Relaxed structures from a DFT study of an O dangling bond (backed by one Al) near the interface of amorphous Al2O3 on monolayer WSe2

They can include metastable forms and reference structures, such as a clean host or a free molecule. Learned potentials proposed many of the starting structures, and made any amorphous part.

A reaction's end (Al64H10O100Se32W16), relaxed in r2SCAN+rVV10:
222
Lattice="13.1978 0 0 0 11.4296 0 0 0 19.3007" pbc="T T T"
Se 0.572 0.697 1.63
Se 3.867 0.706 1.603
Se 7.165 0.72 1.629
Se 10.469 0.724 1.645
Se 2.209 3.556 1.608
Se 5.521 3.553 1.619
Se 0.546 6.413 1.617
Se 3.866 6.397 1.58
Se 7.175 6.408 1.608
Se 2.207 9.271 1.589
Se 5.519 9.279 1.586
Se 8.823 9.268 1.625
Se 12.105 9.286 1.617
Se 8.809 3.576 1.653
Se 12.091 3.6 1.685
Se 10.46 6.44 1.664
W 3.868 8.304 3.238
W 0.574 2.616 3.297
W 3.86 2.608 3.28
W 7.165 2.615 3.308
W 10.452 2.625 3.322
W 2.217 5.464 3.266
W 5.513 5.466 3.272
W 8.809 5.476 3.313
W 12.112 5.49 3.325
W 0.562 8.321 3.269
W 7.156 8.318 3.265
W 10.467 8.339 3.306
W 2.229 11.175 3.269
W 5.511 11.179 3.273
W 8.809 11.179 3.291
W 12.125 11.182 3.296
Se 0.592 0.705 4.934
Se 3.868 0.702 4.946
Se 3.862 6.415 4.927
Se 2.236 9.251 4.91
Se 5.491 9.262 4.917
Se 8.79 9.265 4.94
Se 7.155 0.696 4.956
Se 10.462 0.702 4.958
Se 2.223 3.573 4.954
Se 5.5 3.568 4.956
Se 8.801 3.572 4.991
Se 12.123 3.57 4.982
Se 0.584 6.421 4.952
Se 7.145 6.43 4.951
Se 10.46 6.445 4.978
Se 12.13 9.283 4.958
H 1.48 8.161 7.121
H 1.751 11.207 7.123
H 9.568 6.31 7.458
O 12.37 0.642 7.665
H 7.481 8.554 7.736
O 6.997 9.397 7.785
O 9.73 10.312 7.751
O 1.514 10.565 7.805
O 1.429 2.25 7.887
O 9.48 5.485 7.942
Al 10.649 0.446 8.019
O 1.367 7.699 7.966
O 6.896 6.174 8.137
O 4.254 7.549 8.092
O 9.124 1.181 8.213
O 6.642 0.5 8.308
O 11.689 3.293 8.34
O 7.094 3.435 8.307
O 12.059 6.062 8.326
O 12.169 9.025 8.331
O 4.308 1.973 8.383
Al 12.997 2.221 8.435
Al 8.057 10.928 8.361
O 4.417 4.775 8.51
Al 5.349 8.976 8.476
O 4.249 10.343 8.594
Al 13.03 10.622 8.589
Al 5.398 3.335 8.686
Al 12.906 7.445 8.698
Al 10.947 4.796 8.826
Al 7.965 5.003 8.81
Al 5.388 6.348 8.882
Al 5.078 0.455 8.976
Al 2.762 7.374 9.017
Al 10.596 9.487 9.041
Al 2.635 2.051 9.059
Al 8.278 2.377 9.101
Al 2.479 10.318 9.365
O 9.336 3.742 9.529
O 11.381 11.073 9.627
O 2.318 5.889 9.822
O 5.954 8.058 9.819
O 9.778 8.241 9.863
O 2.729 0.52 10.004
O 0.755 10.129 10.021
O 8.383 10.518 10.098
O 13.182 1.764 10.202
Al 3.616 4.654 10.168
O 2.917 8.705 10.202
O 2.487 3.228 10.405
O 5.301 3.416 10.514
O 0.142 7.462 10.452
O 7.749 1.777 10.64
O 10.662 5.542 10.641
O 4.927 5.953 10.637
O 5.121 0.653 10.721
O 7.614 5.059 10.654
Al 11.973 0.756 11.122
Al 1.027 6.011 11.097
Al 8.544 8.996 11.112
O 0.082 4.487 11.24
Al 9.249 4.469 11.231
Al 10.711 7.289 11.264
Al 8.573 0.317 11.439
Al 0.005 9.237 11.364
Al 6.157 1.841 11.544
Al 0.922 2.823 11.486
Al 5.771 7.698 11.496
O 10.259 0.963 11.633
Al 6.034 4.78 11.575
Al 3.541 0.632 11.652
O 11.475 8.894 11.676
O 9.102 7.49 11.972
Al 3.01 8.684 11.994
O 6.919 8.963 12.021
O 10.465 3.506 12.143
Al 11.749 4.756 12.155
O 12.653 10.865 12.225
O 3.622 10.38 12.389
O 1.895 1.033 12.531
O 2.051 6.245 12.458
O 1.327 8.893 12.539
O 9.096 10.125 12.48
O 7.081 0.461 12.558
O 12.587 1.885 12.618
O 6.621 3.323 12.634
O 6.464 6.388 12.632
O 11.704 6.511 12.631
O 4.405 7.823 12.633
O 4.335 1.917 12.783
O 1.822 3.493 13.044
O 4.538 4.801 13.016
Al 10.86 10.039 13.048
O 8.771 5.135 13.115
Al 10.616 1.958 13.199
Al 8.127 6.775 13.157
Al 0.337 0.536 13.456
Al 7.393 9.692 13.605
Al 2.664 5.148 13.693
O 8.758 2.234 13.761
O 12.251 4.33 13.812
Al 5.032 6.502 13.803
Al 2.765 1.993 13.878
Al 5.223 3.247 13.905
Al 7.971 3.797 13.878
O 10.852 0.125 14.019
Al 7.542 1.031 14.145
Al 3.978 10.409 14.118
Al 11.852 7.099 14.266
O 7.924 8.066 14.348
O 11.02 8.722 14.345
Al 1.21 9.009 14.278
Al 0.515 3.592 14.352
O 5.609 9.987 14.604
O 0.523 10.588 14.693
O 0.975 1.905 14.838
O 6.584 4.356 14.85
O 3.595 6.231 14.825
O 2.91 9.136 14.834
O 7.953 10.903 14.802
O 3.367 0.493 14.85
O 6.17 1.855 14.915
O 3.69 3.237 14.94
O 0.252 7.678 14.935
O 11.024 2.363 14.953
O 1.44 4.95 15.02
Al 11.246 4.102 15.308
O 11.137 5.99 15.456
O 5.877 6.994 15.454
Al 10.682 0.695 15.704
O 9.454 4.217 15.919
Al 7.602 7.681 16.09
Al 10.61 8.981 16.084
O 12.835 3.653 16.234
Al 4.427 6.471 16.34
O 9.002 1.252 16.385
Al 5.809 10.191 16.38
O 12.285 0.572 16.528
O 9.455 7.751 16.519
O 9.985 10.522 16.471
Al 0.233 10.62 16.523
Al 3.256 0.56 16.624
Al 0.327 1.899 16.636
Al 6.662 4.746 16.554
Al 8.287 10.96 16.566
Al 6.113 1.816 16.689
Al 3.655 3.527 16.7
Al 0.922 4.863 16.695
Al 9.701 5.976 16.66
Al 3.066 9.002 16.653
Al 0.225 7.851 16.759
O 7.215 9.257 16.826
O 7.813 6.022 16.877
O 12.191 9.114 16.869
O 4.109 10.425 16.949
Al 9.011 2.865 17.013
O 4.885 4.835 16.985
O 1.381 9.217 16.996
O 6.617 0.203 17.058
O 1.552 0.544 17.058
O 4.363 1.918 17.15
O 7.193 3.149 17.25
O 2.063 3.68 17.339
O 3.765 7.639 17.36
O 0.41 6.313 17.461
O 10.553 5.508 18.128
O 10.276 2.887 18.224
H 11.458 5.839 18.194
O 12.875 2.206 18.393
H 11.88 2.404 18.363
H 10.471 3.845 18.395
H 9.045 10.979 18.523
H 8.328 11.142 18.691
H 0.097 2.902 18.916

A reaction's end (Al64H10O100Se32W16), relaxed in r2SCAN+rVV10:
222
Lattice="13.1978 0 0 0 11.4296 0 0 0 19.3007" pbc="T T T"
Se 0.602 0.706 1.631
Se 3.896 0.715 1.603
Se 7.194 0.73 1.631
Se 10.498 0.733 1.645
Se 2.239 3.565 1.609
Se 5.551 3.562 1.62
Se 0.576 6.422 1.618
Se 3.896 6.406 1.581
Se 7.206 6.416 1.609
Se 2.237 9.28 1.59
Se 5.549 9.288 1.586
Se 8.853 9.276 1.626
Se 12.135 9.294 1.619
Se 8.838 3.585 1.655
Se 12.121 3.61 1.686
Se 10.49 6.449 1.665
W 3.897 8.313 3.239
W 0.604 2.625 3.297
W 3.89 2.617 3.281
W 7.194 2.624 3.31
W 10.482 2.634 3.323
W 2.248 5.472 3.267
W 5.543 5.475 3.273
W 8.839 5.486 3.314
W 12.142 5.499 3.326
W 0.593 8.33 3.271
W 7.186 8.326 3.265
W 10.497 8.348 3.307
W 2.258 11.184 3.27
W 5.541 11.188 3.274
W 8.838 11.187 3.291
W 12.154 11.192 3.297
Se 0.621 0.715 4.935
Se 3.897 0.711 4.947
Se 3.893 6.424 4.927
Se 2.267 9.261 4.911
Se 5.521 9.271 4.916
Se 8.818 9.273 4.941
Se 7.184 0.704 4.957
Se 10.489 0.71 4.959
Se 2.253 3.581 4.956
Se 5.53 3.577 4.957
Se 8.831 3.581 4.992
Se 12.153 3.578 4.983
Se 0.614 6.43 4.953
Se 7.175 6.439 4.952
Se 10.49 6.454 4.981
Se 12.16 9.293 4.959
H 1.465 8.174 7.127
H 1.741 11.2 7.119
H 9.558 6.309 7.454
O 12.362 0.639 7.663
H 7.472 8.548 7.741
O 9.722 10.312 7.75
O 6.988 9.392 7.788
O 1.503 10.56 7.804
O 1.419 2.253 7.886
O 9.469 5.486 7.94
Al 10.641 0.446 8.015
O 1.355 7.7 7.965
O 6.882 6.172 8.135
O 4.242 7.546 8.089
O 9.115 1.181 8.207
O 6.632 0.496 8.305
O 11.676 3.289 8.337
O 7.084 3.434 8.302
O 12.05 6.057 8.324
O 12.158 9.023 8.331
O 4.298 1.97 8.38
Al 12.987 2.22 8.433
Al 8.048 10.926 8.358
O 4.405 4.77 8.508
Al 5.338 8.972 8.475
O 4.239 10.339 8.592
Al 13.019 10.62 8.588
Al 5.389 3.331 8.684
Al 12.893 7.443 8.697
Al 10.936 4.793 8.824
Al 7.954 5.003 8.807
Al 5.374 6.344 8.882
Al 5.067 0.451 8.974
Al 2.749 7.373 9.013
Al 10.585 9.487 9.041
Al 2.625 2.049 9.056
Al 8.27 2.377 9.096
Al 2.469 10.316 9.364
O 9.326 3.742 9.526
O 11.372 11.073 9.625
O 2.302 5.888 9.815
O 5.939 8.051 9.818
O 9.768 8.239 9.861
O 2.719 0.519 10.002
O 0.745 10.127 10.02
O 8.376 10.517 10.095
O 13.172 1.762 10.199
Al 3.599 4.654 10.163
O 2.906 8.703 10.2
O 2.478 3.226 10.404
O 5.297 3.407 10.511
O 0.129 7.46 10.452
O 7.742 1.775 10.635
O 10.651 5.539 10.639
O 4.911 5.945 10.635
O 5.111 0.65 10.718
O 7.603 5.056 10.652
Al 11.963 0.754 11.12
Al 1.014 6.008 11.094
Al 8.536 8.993 11.11
O 0.07 4.483 11.238
Al 9.238 4.467 11.228
Al 10.702 7.286 11.263
Al 8.564 0.316 11.436
Al 13.192 9.235 11.363
Al 6.149 1.841 11.536
Al 0.91 2.818 11.485
Al 5.761 7.7 11.497
Al 3.531 0.631 11.65
O 10.248 0.96 11.632
Al 6.022 4.776 11.572
O 11.463 8.892 11.674
O 9.092 7.488 11.97
Al 2.999 8.683 11.991
O 6.909 8.963 12.017
O 10.453 3.503 12.141
Al 11.738 4.753 12.154
O 12.642 10.862 12.223
O 3.611 10.379 12.386
O 1.882 1.032 12.528
O 2.041 6.237 12.453
O 1.317 8.889 12.537
O 9.086 10.123 12.479
O 7.071 0.461 12.553
O 12.576 1.882 12.615
O 6.611 3.32 12.632
O 6.453 6.387 12.628
O 11.694 6.508 12.63
O 4.393 7.82 12.631
O 4.321 1.915 12.781
O 1.809 3.49 13.043
O 4.528 4.797 13.014
Al 10.85 10.037 13.046
O 8.76 5.133 13.113
Al 10.604 1.955 13.198
Al 8.116 6.772 13.155
Al 0.326 0.534 13.455
Al 7.385 9.69 13.602
Al 2.653 5.144 13.691
O 8.747 2.231 13.76
O 12.239 4.327 13.81
Al 5.02 6.498 13.801
Al 2.754 1.99 13.875
Al 5.211 3.243 13.902
Al 7.959 3.795 13.875
O 10.841 0.123 14.017
Al 7.529 1.029 14.14
Al 3.967 10.407 14.116
Al 11.841 7.096 14.264
O 7.912 8.064 14.345
O 11.01 8.719 14.342
Al 1.2 9.006 14.276
Al 0.503 3.589 14.351
O 5.598 9.986 14.601
O 0.512 10.584 14.691
O 3.354 0.49 14.848
O 0.962 1.901 14.836
O 6.574 4.352 14.848
O 3.583 6.228 14.822
O 2.899 9.133 14.831
O 7.942 10.903 14.8
O 6.158 1.851 14.912
O 3.678 3.235 14.938
O 0.242 7.675 14.933
O 11.013 2.36 14.951
O 1.428 4.947 15.018
Al 11.235 4.099 15.307
O 5.865 6.99 15.449
O 11.127 5.987 15.455
Al 10.671 0.692 15.702
O 9.443 4.215 15.918
Al 7.591 7.678 16.087
Al 10.599 8.977 16.082
O 12.824 3.65 16.233
Al 4.416 6.468 16.337
O 8.993 1.248 16.386
Al 5.798 10.189 16.377
O 12.273 0.568 16.525
O 9.443 7.748 16.516
O 9.974 10.518 16.466
Al 0.222 10.616 16.521
Al 3.245 0.557 16.622
Al 0.314 1.895 16.635
Al 6.651 4.743 16.552
Al 8.276 10.958 16.564
Al 6.102 1.813 16.686
Al 3.644 3.525 16.698
Al 0.911 4.86 16.694
Al 9.689 5.973 16.659
Al 3.056 8.999 16.65
Al 0.215 7.848 16.757
O 7.204 9.255 16.823
O 7.801 6.019 16.874
O 12.18 9.111 16.867
O 4.098 10.423 16.946
Al 9.001 2.861 17.012
O 4.874 4.832 16.982
O 1.37 9.214 16.993
O 6.607 0.2 17.057
O 1.54 0.541 17.056
O 4.352 1.915 17.147
O 7.183 3.146 17.248
O 2.053 3.678 17.338
O 3.755 7.636 17.357
O 0.399 6.31 17.46
O 10.539 5.506 18.129
O 10.268 2.886 18.222
H 11.444 5.836 18.195
O 12.861 2.199 18.391
H 11.865 2.399 18.36
H 10.462 3.843 18.393
H 9.04 10.968 18.517
H 8.325 11.14 18.689
H 0.081 2.897 18.914

A reaction's end (Al64H10O100Se32W16), relaxed in r2SCAN+rVV10:
222
Lattice="13.1978 0 0 0 11.4296 0 0 0 19.3007" pbc="T T T"
Se 3.889 0.62 1.63
Se 2.229 3.468 1.645
Se 3.889 6.307 1.612
Se 7.203 6.317 1.641
Se 2.227 9.181 1.622
Se 5.542 9.191 1.614
Se 8.848 9.2 1.643
Se 0.591 0.616 1.655
Se 7.199 0.631 1.655
Se 10.489 0.643 1.687
Se 5.546 3.463 1.655
Se 8.829 3.48 1.709
Se 12.103 3.475 1.742
Se 0.576 6.326 1.667
Se 12.137 9.203 1.652
Se 10.499 6.346 1.754
W 0.596 2.523 3.338
W 3.883 2.52 3.312
W 7.184 2.521 3.35
W 2.246 5.375 3.305
W 5.538 5.38 3.304
W 0.586 8.233 3.312
W 3.891 8.214 3.268
W 7.186 8.232 3.29
W 10.492 8.274 3.339
W 2.251 11.088 3.297
W 5.537 11.094 3.298
W 8.829 11.09 3.329
W 12.153 11.096 3.33
W 10.473 2.536 3.383
W 8.819 5.38 3.362
W 12.157 5.376 3.377
Se 2.266 9.168 4.942
Se 5.516 9.174 4.938
Se 0.621 0.615 4.967
Se 3.893 0.613 4.974
Se 7.173 0.602 4.992
Se 10.485 0.606 4.997
Se 2.251 3.483 4.991
Se 5.519 3.482 4.99
Se 8.814 3.484 5.045
Se 12.154 3.47 5.043
Se 0.618 6.33 4.999
Se 3.891 6.329 4.962
Se 7.163 6.35 4.986
Se 10.49 6.36 5.005
Se 8.811 9.176 4.975
Se 12.155 9.198 4.997
H 1.456 8.22 7.132
H 1.735 11.203 7.108
H 9.553 6.353 7.481
O 12.362 0.667 7.669
H 7.47 8.583 7.733
O 9.717 10.33 7.743
O 6.984 9.425 7.78
O 1.498 10.573 7.801
O 1.41 2.28 7.887
O 9.463 5.519 7.948
Al 10.639 0.464 8.002
O 1.345 7.722 7.957
O 6.877 6.194 8.131
O 4.233 7.569 8.074
O 9.115 1.203 8.193
O 6.634 0.531 8.304
O 11.676 3.32 8.342
O 7.081 3.459 8.291
O 12.042 6.089 8.313
O 12.157 9.053 8.331
Al 8.046 10.952 8.349
O 4.292 1.994 8.363
Al 12.982 2.247 8.444
O 4.396 4.793 8.493
Al 5.329 8.996 8.458
O 4.236 10.366 8.575
Al 13.016 10.648 8.594
Al 5.383 3.356 8.665
Al 12.888 7.47 8.695
Al 10.935 4.822 8.822
Al 7.948 5.025 8.806
Al 5.364 6.367 8.867
Al 5.062 0.477 8.958
Al 2.622 2.076 9.048
Al 2.742 7.398 9.002
Al 10.583 9.514 9.038
Al 8.264 2.397 9.08
Al 2.466 10.342 9.356
O 9.322 3.761 9.517
O 11.364 11.098 9.625
O 2.294 5.914 9.804
O 5.93 8.077 9.8
O 9.777 8.258 9.854
O 2.715 0.545 9.989
O 0.743 10.157 10.023
O 8.383 10.536 10.083
O 13.168 1.785 10.208
Al 3.591 4.68 10.15
O 2.906 8.731 10.184
O 2.48 3.25 10.399
O 5.3 3.427 10.492
O 0.118 7.481 10.45
O 7.744 1.795 10.623
O 7.603 5.076 10.649
O 10.655 5.556 10.634
O 4.905 5.967 10.617
O 5.104 0.674 10.702
Al 11.959 0.778 11.129
Al 1.009 6.028 11.089
Al 8.544 9.012 11.097
O 0.069 4.501 11.232
Al 9.243 4.487 11.215
Al 10.709 7.303 11.26
Al 8.567 0.336 11.421
Al 13.189 9.264 11.366
Al 6.144 1.865 11.507
Al 0.917 2.837 11.495
Al 5.763 7.73 11.479
Al 3.523 0.666 11.639
O 10.243 0.983 11.639
Al 6.012 4.801 11.556
O 11.464 8.907 11.683
O 9.093 7.503 11.954
Al 3.005 8.724 11.973
O 6.916 8.986 11.999
O 10.442 3.527 12.15
Al 11.742 4.765 12.157
O 12.632 10.884 12.232
O 2.037 6.257 12.445
O 3.618 10.414 12.371
O 7.068 0.472 12.53
O 1.871 1.069 12.509
O 1.327 8.919 12.521
O 9.088 10.141 12.469
O 12.554 1.898 12.623
O 6.605 3.332 12.608
O 6.448 6.415 12.607
O 11.684 6.52 12.635
O 4.392 7.851 12.606
O 4.316 1.943 12.766
O 1.805 3.514 13.046
O 4.532 4.82 12.993
O 8.753 5.162 13.121
Al 8.107 6.8 13.136
Al 10.854 10.057 13.052
Al 10.605 1.971 13.209
Al 0.325 0.571 13.472
Al 7.402 9.728 13.575
Al 2.636 5.166 13.691
O 8.738 2.254 13.777
Al 7.936 3.809 13.828
O 12.253 4.336 13.806
Al 5.007 6.527 13.772
Al 2.739 2.015 13.877
Al 5.197 3.26 13.88
O 10.825 0.136 14.032
Al 7.511 1.052 14.111
Al 3.987 10.441 14.098
Al 11.85 7.129 14.26
O 7.929 8.101 14.323
Al 1.22 9.041 14.261
Al 0.511 3.6 14.391
O 11 8.74 14.352
O 5.623 10.031 14.586
O 0.524 10.61 14.676
O 3.371 0.52 14.828
O 0.971 1.912 14.842
O 6.567 4.358 14.82
O 3.581 6.254 14.805
O 2.925 9.163 14.81
O 7.968 10.944 14.778
O 6.155 1.862 14.906
O 3.686 3.258 14.927
O 0.249 7.714 14.899
O 11.003 2.377 14.966
O 1.439 4.962 15.026
Al 11.268 4.112 15.3
O 5.859 7.036 15.4
O 11.141 6.013 15.464
Al 10.691 0.698 15.72
O 9.487 4.24 15.938
Al 7.569 7.717 16.046
Al 10.616 8.999 16.1
O 12.839 3.685 16.221
Al 4.422 6.508 16.313
Al 5.809 10.224 16.369
O 12.282 0.577 16.521
O 9.039 1.259 16.452
Al 6.645 4.759 16.514
Al 9.644 6.003 16.548
O 9.447 7.769 16.524
O 9.968 10.523 16.515
Al 0.26 10.662 16.51
Al 8.285 10.975 16.531
Al 3.257 0.593 16.601
Al 3.084 9.039 16.633
Al 6.118 1.831 16.68
Al 3.667 3.557 16.685
Al 0.943 4.882 16.721
Al 0.26 7.899 16.722
Al 0.295 1.92 16.76
O 7.786 6.049 16.781
O 7.217 9.287 16.802
O 12.202 9.129 16.862
O 4.121 10.468 16.929
O 1.568 0.539 17.036
Al 9.008 2.887 16.999
O 4.892 4.872 16.96
O 1.401 9.262 16.96
O 6.647 0.224 17.063
O 4.377 1.944 17.136
O 7.203 3.176 17.226
O 3.833 7.705 17.341
O 2.106 3.729 17.353
O 0.62 6.413 17.413
O 10.309 5.488 18.13
O 10.211 3.082 18.281
H 10.37 4.413 18.333
O 12.983 2.194 18.437
H 11.078 2.629 18.375
H 12.689 4.365 18.691
H 12.853 5.094 18.702
H 10.441 6.031 18.924
H 0.445 2.657 18.96

A reaction's end (Al64H10O100Se32W16), relaxed in r2SCAN+rVV10:
222
Lattice="13.1978 0 0 0 11.4296 0 0 0 19.3007" pbc="T T T"
Se 4.038 0.539 1.637
Se 4.04 6.224 1.624
Se 7.361 6.231 1.649
Se 2.373 9.101 1.632
Se 5.692 9.105 1.621
Se 0.734 0.542 1.673
Se 7.35 0.548 1.66
Se 10.636 0.56 1.699
Se 2.376 3.388 1.657
Se 5.698 3.381 1.662
Se 8.986 3.401 1.716
Se 0.73 6.245 1.687
Se 9.002 9.109 1.655
Se 12.284 9.118 1.673
Se 12.256 3.406 1.783
Se 10.657 6.262 1.762
W 4.033 2.439 3.319
W 2.401 5.292 3.323
W 5.692 5.298 3.312
W 4.038 8.134 3.276
W 7.336 8.146 3.298
W 0.74 8.153 3.33
W 2.399 11.009 3.305
W 5.686 11.011 3.303
W 8.976 11.004 3.335
W 12.295 11.015 3.347
W 0.754 2.444 3.361
W 7.337 2.439 3.355
W 10.616 2.45 3.399
W 8.978 5.299 3.372
W 12.306 5.308 3.401
W 10.64 8.181 3.359
Se 5.663 9.091 4.941
Se 0.767 0.534 4.979
Se 4.044 0.531 4.979
Se 7.321 0.518 4.997
Se 10.618 0.521 5.008
Se 2.41 3.401 5.009
Se 5.67 3.399 4.995
Se 0.776 6.252 5.019
Se 4.048 6.25 4.973
Se 7.316 6.265 4.994
Se 10.637 6.275 5.032
Se 2.419 9.095 4.956
Se 8.954 9.092 4.989
Se 12.304 9.115 5.012
Se 8.96 3.403 5.057
Se 12.303 3.389 5.057
H 1.712 11.166 7.084
H 1.412 8.272 7.152
H 9.519 6.386 7.489
O 12.345 0.683 7.661
H 7.448 8.609 7.74
O 9.688 10.358 7.742
O 6.96 9.451 7.784
O 1.472 10.559 7.799
O 1.38 2.308 7.875
O 9.43 5.545 7.942
Al 10.616 0.49 7.996
O 1.305 7.735 7.952
O 6.842 6.215 8.117
O 4.201 7.593 8.068
O 9.092 1.232 8.188
O 6.606 0.56 8.291
O 11.636 3.335 8.33
O 7.05 3.482 8.289
O 12.011 6.101 8.318
O 12.119 9.072 8.335
Al 8.018 10.982 8.342
O 4.263 2.015 8.358
Al 12.952 2.27 8.427
O 4.366 4.814 8.486
Al 5.304 9.016 8.456
O 4.211 10.386 8.576
Al 12.988 10.663 8.59
Al 5.353 3.378 8.665
Al 12.849 7.488 8.696
Al 10.896 4.838 8.822
Al 7.913 5.05 8.8
Al 5.333 6.389 8.86
Al 5.037 0.5 8.954
Al 2.591 2.095 9.037
Al 2.708 7.416 8.992
Al 10.547 9.543 9.041
Al 8.234 2.42 9.079
Al 2.439 10.357 9.357
O 9.289 3.788 9.514
O 11.336 11.126 9.618
O 2.259 5.932 9.794
O 5.904 8.092 9.793
O 9.735 8.286 9.851
O 2.684 0.565 9.98
O 0.712 10.179 10.022
Al 3.56 4.699 10.143
O 8.346 10.567 10.078
O 13.133 1.814 10.194
O 2.87 8.744 10.18
O 2.439 3.273 10.382
O 0.079 7.506 10.45
O 5.255 3.455 10.49
O 7.708 1.82 10.621
O 7.563 5.102 10.639
O 10.612 5.586 10.633
O 4.869 5.992 10.612
O 5.077 0.695 10.697
Al 11.924 0.804 11.117
Al 0.974 6.055 11.076
Al 8.494 9.04 11.091
O 0.025 4.535 11.227
Al 9.198 4.511 11.218
Al 10.66 7.334 11.26
Al 8.53 0.362 11.423
Al 13.148 9.288 11.361
Al 6.112 1.884 11.521
Al 0.875 2.873 11.462
Al 5.72 7.743 11.472
Al 3.496 0.675 11.63
O 10.211 1.006 11.631
Al 5.978 4.821 11.555
O 11.421 8.938 11.68
O 9.042 7.531 11.947
Al 2.96 8.73 11.971
O 6.863 9.013 11.989
O 10.411 3.55 12.133
Al 11.693 4.803 12.149
O 12.601 10.913 12.217
O 2.005 6.285 12.43
O 3.581 10.423 12.363
O 7.034 0.502 12.537
O 1.85 1.07 12.509
O 1.283 8.941 12.519
O 9.044 10.166 12.46
O 12.536 1.93 12.613
O 6.573 3.363 12.612
O 6.407 6.432 12.604
O 11.63 6.554 12.638
O 4.352 7.868 12.605
O 4.29 1.958 12.758
O 1.772 3.529 13.01
O 4.486 4.841 12.99
O 8.714 5.182 13.104
Al 8.066 6.819 13.133
Al 10.799 10.08 13.053
Al 10.563 2.001 13.197
Al 0.296 0.582 13.441
Al 7.34 9.743 13.571
O 8.709 2.28 13.744
Al 2.612 5.185 13.664
O 12.196 4.374 13.802
Al 4.967 6.55 13.774
Al 2.717 2.033 13.853
Al 5.174 3.285 13.881
Al 7.918 3.84 13.861
O 10.784 0.16 14.028
Al 7.497 1.074 14.123
Al 3.937 10.455 14.093
Al 0.462 3.623 14.321
Al 11.786 7.15 14.271
O 7.87 8.119 14.313
Al 1.169 9.06 14.258
O 10.948 8.77 14.356
O 5.571 10.047 14.585
O 0.482 10.637 14.672
O 3.324 0.536 14.824
O 0.935 1.947 14.816
O 6.518 4.383 14.825
O 3.53 6.273 14.797
O 2.872 9.181 14.809
O 7.922 10.944 14.768
O 6.125 1.883 14.901
O 10.974 2.405 14.946
O 3.645 3.272 14.913
O 0.194 7.738 14.9
O 1.396 4.967 14.984
Al 11.206 4.142 15.305
O 5.801 7.063 15.395
O 11.093 6.031 15.478
Al 10.641 0.742 15.712
O 9.402 4.253 15.892
Al 7.527 7.733 16.043
Al 10.556 9.028 16.105
O 12.787 3.702 16.227
Al 4.369 6.527 16.306
O 8.944 1.292 16.365
Al 5.76 10.237 16.368
O 12.254 0.628 16.508
Al 6.589 4.775 16.526
O 9.388 7.793 16.504
O 9.929 10.567 16.532
Al 0.201 10.681 16.502
Al 8.235 10.997 16.518
Al 3.218 0.608 16.596
Al 0.316 1.96 16.63
Al 9.593 6.012 16.605
Al 3.032 9.055 16.631
Al 6.079 1.849 16.675
Al 3.603 3.557 16.67
Al 0.898 4.903 16.666
Al 0.214 7.916 16.724
O 7.714 6.075 16.786
O 7.17 9.305 16.797
O 12.153 9.154 16.86
O 4.069 10.482 16.929
O 1.521 0.59 17.035
Al 8.963 2.906 16.996
O 4.816 4.883 16.954
O 1.349 9.293 16.962
O 6.593 0.238 17.061
O 4.33 1.959 17.129
O 7.144 3.195 17.233
O 1.994 3.651 17.288
O 3.776 7.719 17.34
O 0.634 6.427 17.387
O 10.21 5.494 18.149
O 10.244 2.874 18.193
O 12.865 2.186 18.395
H 11.872 2.367 18.36
H 10.368 3.818 18.445
H 12.248 4.814 18.581
H 10.39 6.163 18.813
H 0.057 2.911 18.902
H 12.903 4.963 18.905
